Computed values

phonons alone in r2SCAN, at 300 K gives La<sub>3</sub>As<sub>2</sub>Te in P-3m1 a r2SCAN electron mean free path at 300 K of 13.2 nm.
phonons alone in r2SCAN, at 300 K predicts that YbInGa in P6<sub>3</sub>mc has a r2SCAN electron mean free path at 300 K of 24.5 nm.
phonons alone in r2SCAN, at 300 K predicts that Ni<sub>3</sub>Pb<sub>2</sub>S<sub>2</sub> in R-3m has a r2SCAN electron mean free path at 300 K of 7.2 nm.
phonons alone in r2SCAN, at 300 K predicts that Th<sub>2</sub>BiSb in P4/mmm has a r2SCAN electron mean free path at 300 K of 5.5 nm.